Simulation summary

r2SCAN+rVV10 predicts that C18H12N4 (P-1) (at 0.5 GPa) has a CBM effective mass of 1.09 mₑ.

SCAN gives Zn2P2O7 (P21/c, monoclinic) a CBM effective mass of 0.43 mₑ.

DFT-r2SCAN predicts that BaB2GeO6 (R-3, rhombohedral) (remark: doubtful: two programs disagree under PBEsol) has a CBM effective mass of 1.18 mₑ.

HSE12 predicts that Li5PTe (P4/mmm) has a CBM effective mass of 0.39 mₑ.

vdW-DF2 predicts that Ge6SSeTe4 (P-3m1, trigonal) (remark: doubtful) has a CBM effective mass of 0.14 mₑ.

SCAN gives M'-type LuTaO4 (biaxial ε∥ = -0.75%, (010) plane) a CBM effective mass of 1.93 mₑ.

DFT-r2SCAN predicts that Li5AgO4 (C2/m, monoclinic) has a CBM effective mass of 1.01 mₑ.

DFT-PBEsol gives Mg5TeSe4 (Immm) (+2% biaxial strain in the (100) plane) a CBM effective mass of 0.28 mₑ.